{"compound": "Ge₂Si", "space_group": "No. 31", "system": "(100) surface, H-terminated 6.0 Å slab", "method": "PBE", "distance between the film's outermost nuclei other than H [Å]": 3.990, "shortest distance between two atoms other than H [Å]": 2.410}
{"compound": "ordered Sn₀.₇₅Ge₀.₂₅", "space_group": "No. 156", "system": "(11-20) surface, H-terminated 4.5 Å slab", "method": "PBE", "distance between the film's outermost nuclei other than H [Å]": 2.270, "shortest distance between two atoms other than H [Å]": 2.647}
{"compound": "hexagonal diamond silicon", "space_group": "No. 194", "system": "(0001) surface, H-terminated 19.1 Å slab", "method": "PBE", "distance between the film's outermost nuclei other than H [Å]": 16.66, "shortest distance between two atoms other than H [Å]": 2.355}
{"compound": "SnGe₂", "space_group": "No. 12", "system": "(001) surface, H-terminated 5.4 Å slab", "method": "PBEsol", "distance between the film's outermost nuclei other than H [Å]": 4.929, "shortest distance between two atoms other than H [Å]": 2.436}